Calculated properties

r²SCAN gives the orthorhombic IrCu2Al3 (100) surface (#65) (film thickness 8.4 Å) a work function of 4.67 eV.

LDA gives a thin film exposing the (110) face of TiSi (thickness ~7 Å, Ge replacing the outermost Si atoms) a work function of 4.79 eV.

r²SCAN predicts that the hexagonal LuThAl6 (11-20) surface (#187) (film thickness 12.6 Å) has a work function of 3.82 eV.

PBEsol gives B substituting for C in a sheet of C (3.12% B) (remark: doubtful) a work function of 5.03 eV.

WC gives the cubic PdAsSe (110) surface (#198) (film thickness 12.9 Å) a work function of 5.11 eV.

r²SCAN gives a neutral W vacancy in a sheet of WSeTe (36-atom cell) (remark: doubtful) a work function of 5.03 eV.

LDA gives a 2D sheet of rhombohedral PbSiAs2 (#160) (3-layer) (remark: doubtful) a work function of 3.97 eV.

PBEsol predicts that the (100) surface of rutile CrO2 (P42/mnm) (11.0 Å film) has a work function of 6.04 eV.

PBEsol predicts that the tetragonal IrV (110) surface (film thickness 9.6 Å) has a work function of 4.82 eV.

PBE+D3(BJ) predicts that a 2D sheet of hexagonal MoPBr (#186) (4-layer) (remark: doubtful) has a work function of 3.45 eV.

PBE gives the trigonal CaGe2 (11-20) surface (#164) (film thickness 10.1 Å) a work function of 4.03 eV.

rev-vdW-DF2 gives a thin film exposing the (11-20) face of NiAl (parent-cubic {110} orientation, thickness of about 8 Å, with replacement of the outermost aluminum by indium) a work function of 4.43 eV.